Simulation summary

With r2SCAN+rVV10, we obtain for C20H26CuN4O8 (space group P-1) an average partial charge on nitrogen by Bader partitioning of -1.02 e, an average partial charge on hydrogen by Bader partitioning of 0.15 e, an average partial charge on copper by Bader partitioning of 1.14 e, an average partial charge on carbon by Bader partitioning of 0.39 e and an average partial charge on oxygen by Bader partitioning of -1.12 e.